Computed values

crystal & symmetry & system & method & remark & result \\
\hline
IrSn₂ & Fm-3m, #225 & substitutional silver on the tin site (Ag_Sn), substituted fraction x = 1/16 & vdW-DF-C09 & - & density of states within about 0.4 eV of the Fermi level 0.482 states/eV per atom \\
Nb8Mn & I4/mmm & - & PBEsol & - & density of states within about 0.4 eV of the Fermi level 1.113 states/eV per atom \\
Y₂Co₅Ni₅ & Pmmm, #47 & - & HISS & doubtful: the cells may be in different spin or electronic states, so their differences needn't come from the stated change & density of states within about 0.4 eV of the Fermi level 0.240 states/eV per atom; spin polarisation near the Fermi level 11.88 %; largest spin moment on one atom 2.245 μB \\
CaZnSn & Pnma, #62 & (001) surface, 11.9 Å thick film & r²SCAN & - & mean distance to the nearest neighbour 2.846 Å; distance between the film's outermost nuclei 10.99 Å; shortest distance between two atoms 2.651 Å \\
Mo₂RuNi & - & (100) slab, film thickness ca. 8 Å, Miller indices {110} in the underlying tetragonal lattice, Pt substitution at the outermost Ni positions & HSE06 & - & calculated band gap 0.00 eV \\
Hf₂MoPd & Fm-3m, #225 & (110) surface, 4.6 Å thick film & r²SCAN+D3(BJ)+SOC & - & surface energy 2.39 J/m2 \\
ZrTiSn & I4/mmm, #139 & (100) surface, 7.9 Å thick film & PET-OMat-S (machine-learned potential) & - & surface energy 1.69 J/m2 \\
Ni₈ZnSi₂ & Immm, #71 & - & LDA & - & calculated band gap 0.00 eV \\
HfZr₂NbN₄ & R-3m, #166 & substitutional carbon on the nitrogen site (C_N) (next to 3 Hf and 3 Zr), 6.25% C substitution & r²SCAN & - & density of states within about 0.4 eV of the Fermi level 0.295 states/eV per atom \\
Ta4RhCo & P4/mcc & (101) surface, 3.9 Å film & HSE06 & - & work function 4.01 eV \\
NiAs-type IrSb & - & (11-20) surface, 8.0 Å thick film & PET-MAD-S 1.6 (machine-learned potential) & - & surface energy 1.19 J/m2 \\
ZrS₂ & R-3m, #166 & two-dimensional (2D) nanosheet, 1 ML & rVV10 & - & calculated smallest direct gap 1.690 eV \\